Simulation summary

the reaction CH2CH2OH* → CH2CHOH* + H* on Ni(111) by RPBE//rev-vdW-DF2 (remark: not checked against measurements) → ΔE_rxn (species adsorbed separately) -0.16 eV